crystal  system  functional  remark  result
gaseous Se(NHMe)(NEtMe)  name: (ethylmethylamido)(methylamido)selenium  G0W0@ωB97X-D3(BJ)//ωB97X-D3(BJ)  -  BE of occupied level 13 (levels counted from the highest, degeneracies grouped) 18.9 eV
gaseous IrCp(PH3)  name: (cyclopentadienyl)(phosphine)iridium  G0W0@ωB97X-D3(BJ)//ωB97X-D3(BJ)  not checked against measurements  BE of occupied level 13 (levels counted from the highest, degeneracies grouped) 12.1 eV; BE of occupied level 14 (levels counted from the highest, degeneracies grouped) 13.1 eV; BE of occupied level 15 (levels counted from the highest, degeneracies grouped) 13.9 eV; BE of occupied level 16 (levels counted from the highest, degeneracies grouped) 13.9 eV; BE of occupied level 17 (levels counted from the highest, degeneracies grouped) 14.0 eV; BE of occupied level 18 (levels counted from the highest, degeneracies grouped) 14.1 eV
gaseous RhCp(CO)(PMe3)  name: carbonyl(cyclopentadienyl)(trimethylphosphine)rhodium  G0W0@ωB97X-D3(BJ)//ωB97X-D3(BJ)  not checked against measurements  BE of occupied level 13 (levels counted from the highest, degeneracies grouped) 14.3 eV; BE of occupied level 14 (levels counted from the highest, degeneracies grouped) 14.5 eV; BE of occupied level 15 (levels counted from the highest, degeneracies grouped) 14.5 eV; BE of occupied level 16 (levels counted from the highest, degeneracies grouped) 14.8 eV; BE of occupied level 17 (levels counted from the highest, degeneracies grouped) 15.2 eV; BE of occupied level 18 (levels counted from the highest, degeneracies grouped) 15.2 eV
gaseous Sc(OAc)3  name: tris(acetato)scandium  G0W0@ωB97X-D3(BJ)//ωB97X-D3(BJ)  not checked against measurements  BE of occupied level 13 (levels counted from the highest, degeneracies grouped) 30.4 eV; BE of occupied level 14 (levels counted from the highest, degeneracies grouped) 33.3 eV; BE of occupied level 15 (levels counted from the highest, degeneracies grouped) 39.6 eV